Formula; Space group; Functional; Remark; Excess enthalpy over a mechanical mixture of I41/amd ScVO4 and I41/amd AlVO4 [meV per atom]
ScAlV2O8; I-4m2; DFT (PBEsol); doubtful: two programs disagree under PBEsol; 47.38